Computed values

rev-vdW-DF2//r2SCAN+rVV10 run on a-Si₃N₄ with 4.3 NH₂/nm² and 4.3 NH/nm², reaction [C5H7O2]* + RuCpEt(CO)2 → [C5H7O2]Ru(C5H5)Et(CO)* + CO (RuCpEt(CO)2 = dicarbonyl(cyclopentadienyl)(ethyl)ruthenium) at a full inhibitor layer of acetylacetone (enol) (bound by Hacac + NH2* → C5H7O2* + NH3; 3.4 per nm²), A = 1.16 nm² per cell (remark: not checked against measurements; an unconfirmed saddle; its edge-sharing tetrahedra may be unusually reactive; one patch of a glass that a learned potential made; the slab has a lower form) finished: transition-state energy (relative to the separated reactants) = 1.59 eV, activation barrier (from the adsorbed state) = 2.17 eV
r2SCAN ΔSCF on r2SCAN+rVV10 geometries run on fluorinated (110) face of rutile-phase SnO₂ carrying 4.7 terminal and 4.7 bridging fluorine atoms per square nanometer (remark: its lab check passed, but had no case like this) finished: core-level O 1s binding energy (interior line, about 7 Å deep, from the vacuum level, calibrated to one measured line) = 538.65 eV
HSE06 on r2SCAN geometries run on amorphous In-Ga-Zn oxide (In:Ga:Zn = 1:1:2), Zn atom (bonded to 4 O; 2.51 Å from the defect) at interstitial H (charge +1; as a hydroxyl; nearest metals Ga at 2.4 Å, Zn at 2.5 Å, Ga at 3.2 Å, In at 3.3 Å and In at 3.6 Å) (remark: such values missed their lab check; a learned potential made the glass) finished: quadrupole coupling C_Q of ⁶⁷Zn = -16.6 MHz
r2SCAN+rVV10//rev-vdW-DF2 run on elementary step CH₂OH* + * → CHOH* + H* on Mo(111) (remark: not checked against measurements) finished: reaction energy (each species adsorbed separately) = -0.01 eV
r2SCAN+rVV10//rev-vdW-DF2 run on palladium fluoride PdF₃ (R-3c) (remark: not checked against measurements; counts from a falsely ferromagnetic state of an element; open d shells are described poorly without a U) finished: harmonic free energy of formation at 200 °C (from solid Pd and F2 gas at 1 bar) = -1.189 eV/atom, harmonic free energy of formation at 300 °C (from solid Pd and F2 gas at 1 bar) = -1.131 eV/atom, harmonic free energy of formation at 400 °C (from solid Pd and F2 gas at 1 bar) = -1.074 eV/atom
r2SCAN on HSE06 geometries run on α-quartz SiO2 (P3221), F on O's site next to interstitial F, charge -1, spin 1/2, about C1 symmetry, nucleus: F with 1 Si at 1.74 Å, part of the defect, 2.19 Å from the atom with the most spin (remark: this charge is never the stable one) finished: net spin on the atom (in its Voronoi cell) = 0.100 electrons
HSE06 ΔSCF on r2SCAN+rVV10 geometries run on gaseous (bis(trimethylsilyl)amido)diethylindium (InEt2(hmds)), In atom (bonded to N and 2 C), gas phase, single molecule (remark: its lab check passed, but lacked some of these elements) finished: core-level In 3d5/2 binding-energy shift (relative to In bonded to 3 C in gaseous InMe3) = -0.22 eV
transition-state theory on r2SCAN+rVV10 run on Cu₂O(100) with bridging OH at an areal density of 5.6/nm², standing in for copper's native oxide, reaction O-H* + Hf(NMe2)4 → O-Hf(NMe2)3* + HNMe2 (Hf(NMe2)4 = tetrakis(dimethylamido)hafnium) at a full inhibitor layer of ethanol (bound by EtOH + OH* → C2H5O* + H2O; 5.6 per nm²), less one molecule per cell,, 10 Pa gas pressure, 1.43 nm² cell (remark: not checked against measurements; with estimated vibrations) finished: Arrhenius activation energy of the reaction from the adsorbed state (250 °C) = 0.93 eV, log10 of the prefactor of the reaction from the adsorbed state in s⁻¹ (250 °C) = 8.8, log10 of the rate constant of the reaction from the adsorbed state in s⁻¹ (250 °C) = -0.1, log10 of the reverse rate constant in s⁻¹ (250 °C) = 6.5, log10 of the reaction probability per collision (250 °C) = -13.8
HSE06 ΔSCF on r2SCAN+rVV10 geometries run on clean surface of InGaZnO₄ in the amorphous phase, surface Zn atom (bonded to 3 O, and to N of the adsorbate; 1.7 Å below the adsorbate-free surface's top heavy atom) beside intact adsorbed N2O, surface concentration Γ = 0.86 nm⁻² (remark: its lab check passed, but had no case like this; one small patch, and a learned potential made the glass; its calibration, in a metal, may not carry over) finished: core-level Zn 2p3/2 binding energy (from the vacuum level of the adsorbate-free surface, calibrated to one measured line) = 1028.01 eV
PBEsol + Boltzmann transport with a constant mean free path run on antiperovskite Y₃InC, structure optimized with r2SCAN (remark: the same calculation in r2SCAN missed its lab check; its Fermi surface is small, so slight doping could change this greatly) finished: ordinary weak-field Hall coefficient at 295 K (negative if electron-like) = -139 ×10⁻¹⁰ m³/C
DD-PBE0 on HSE06 geometries run on beta-Ga2O3 (C2/m), Co on Ga's site, charge -1, spin 3/2, on the Ga site with 6 O at a mean 2.00 Å, about Cs symmetry, nucleus: O with 3 Ga at 1.84 to 2.03 Å and 1 Co at 2.09 Å, 2.09 Å from the atom with the most spin, mean of 3 alike finished: isotropic ¹⁷O hyperfine coupling a = -11.8 MHz, axial ¹⁷O hyperfine coupling b (A∥ = a + 2b) = -2.43 MHz, net spin on the atom (in its Voronoi cell) = 0.033 electrons
HSE06 ΔSCF on r2SCAN+rVV10 geometries run on hydroxylated m-ZrO₂(-111) at a bridging OH coverage of 4.5 nm⁻², O atom (bonded to Mo; accepting an H bond from O) of intact adsorbed MoO2Cl2, surface concentration Γ = 0.75 nm⁻² (remark: its lab check passed, but had no case like this; a bond of the surface opens) finished: core-level O 1s binding energy (from the vacuum level of the adsorbate-free surface, calibrated to one measured line) = 535.74 eV, core-level O 1s binding-energy shift (relative to the substrate's own line) = 1.11 eV
scalar-relativistic r2SCAN run on single gas-phase pair of neutral Sc and Se atoms, μ < 0 if Se is δ−, lowest-energy electronic solution found finished: dipole moment (0.25 Å apart) = 0.48 D, dipole moment (0.3 Å apart) = 0.30 D, dipole moment (0.35 Å apart) = -0.30 D, dipole moment (0.4 Å apart) = -0.22 D, dipole moment (0.45 Å apart) = -3.69 D, dipole moment (0.5 Å apart) = -2.36 D
RPBE//rev-vdW-DF2 run on rhodium silicide RhSi (Pnma), (0 0 1)-oriented surface, outer planes as cut: Si/Si/Rh/Rh at depths of 0.0/0.7/1.7/2.3 Å, axes: 5.6 × 3.1 × 6.4 Å (remark: not checked against measurements) finished: work function = 4.63 eV
LC-ωPBE-D3(BJ)/SMD//B3LYP-D4 run on the aqueous cleavage of the Si-H bond of Si-H on the dimer of a nine-atom cage cut from Si(100) and capped with H (a cluster model of silicon) by HF, 3 further explicit waters, etchant at 1 mol/L, direct path with no adduct (remark: this method missed its lab check) finished: Gibbs energy of the reactant complex relative to the separated reactants (25 °C) = 26.3 kJ/mol, Gibbs energy of the transition state relative to the separated reactants (Si-F forms, Si-H breaks and 3 H transfers, 25 °C) = 129.2 kJ/mol, Gibbs energy of the product complex relative to the separated reactants (25 °C) = -16.7 kJ/mol
r2SCAN ΔSCF run on amorphous In-Ga oxide (In:Ga = 1:1), defect-free, quenched sample 1 (remark: such values missed their lab check; a learned potential made the glass) finished: change in the mean binding-energy difference O 1s less In 3d (relative to crystalline In2O3) = 0.01 eV, change in the mean binding-energy difference O 1s less Ga 2p (relative to crystalline β-Ga2O3) = -0.37 eV
HSE06 on r2SCAN+rVV10 geometries run on yttrium-doped ZrO₂, monoclinic P21/c polymorph, 6.25% cation-site substitution, 1.56% of O sites vacant as compensation, in-plane lattice fixed to the polar phase's (001) plane at +3% biaxial strain, most stable orientation of this phase, one Zr₃₀Y₂O₆₃ special quasirandom structure (remark: not checked against measurements) finished: energy relative to the polar Pca21 film = -119.1 meV per formula unit
LDA run on Hf₀.₅Zr₀.₅O₂ in the polar orthorhombic Pca2_1 structure with Y replacing 6.25% of the cations and O vacancies on 1.56% (compensating) and 3.12% (uncompensated) of the O sites, unstressed, one Hf₁₅Zr₁₅Y₂O₆₁ SQS, uniform polarization inversion, SA-type oxygen displacement across the cation planes, Pbcm structure on the path (remark: not checked against measurements) finished: switching barrier = 135.3 meV per formula unit, energy of the reversed state relative to the start, with the dopants left in place = 15.8 meV per formula unit, spontaneous polarization (half the charge switched along c) = 65.9 μC/cm²
r2SCAN+rVV10 run on a 6-atom Fe cluster on monolayer WSe2, unreacted with the surface (remark: this method missed its lab check; a much lower form may have been missed) finished: energy of the heaped or upright form less the flat-lying form = -1.87 eV
r²SCAN run on InP (F-43m) with Ge replacing 3.7% of the In atoms (7.3×10²⁰ cm⁻³), neutral dopant repeated periodically, cell clamped at the dopant-free r2SCAN+rVV10 lattice, SO coupling ignored (remark: not checked against measurements; its carriers are neither clearly free nor bound; the conduction band edge is ill-defined) finished: shift on doping of the lowest level into which the conduction band edge splits = -0.369 eV, spectral weight of the lowest level into which the conduction band edge splits = 55 %, shift on doping of the second-lowest level into which the conduction band edge splits = 0.272 eV, spectral weight of the second-lowest level into which the conduction band edge splits = 44 %
r²SCAN run on SiGe (F-43m) with Pb replacing 3.12% of the Ge atoms (7.3×10²⁰ cm⁻³), non-SOC calculation, ordered alloy host at its undoped r2SCAN lattice constants, periodic neutral impurity array (remark: not checked against measurements) finished: band velocity relative to the undoped band's (corrected for the array's band folding, conduction band, at the level that one electron per dopant would reach) = 1, spectral weight kept by the unfolded band (conduction band, at the level that one electron per dopant would reach) = 96 %, share of the band on Pb (conduction band, at the level that one electron per dopant would reach) = 2.1 %, share of the band on the replaced atom before doping (conduction band, at the level that one electron per dopant would reach) = 1.6 %
PBEsol ΔSCF on r2SCAN+rVV10 geometries run on bare Ge(100), with buckled dimers (p(2×2)), Si atom (in H8NSi3; bonded to 3 H and N; Si-N 1.72 Å) of reacted trisilylamine (split into H8NSi3 (on Ge) and H (on Ge)), coverage 0.78 per nm² (remark: its lab check passed, but had no case like this; other products may be lower) finished: core-level Si 2p3/2 binding energy (from the vacuum level of the adsorbate-free surface, calibrated to one measured line) = 106.01 eV
TASK on r2SCAN geometries run on Pb-doped Ge (Fd-3m, 3.12 at.% substitutional Pb, 1.4×10²¹ cm⁻³), regularly spaced neutral dopants, constrained to the pristine r2SCAN cell, no SO coupling, CBM assigned to the L point (remark: not checked against measurements) finished: number of free carriers per dopant in the host's bands = 0.00
r2SCAN-D4/SMD//B3LYP-D4 run on transformation of H₂O₂ plus SiBr(SiH₃)₃ into HBr plus Si(OOH)(SiH₃)₃ under aqueous conditions, 1 M undissociated species in pure water, implicit solvent only (remark: checked against only a few measurements) finished: Gibbs energy of reaction at 25 °C = 36.3 kJ/mol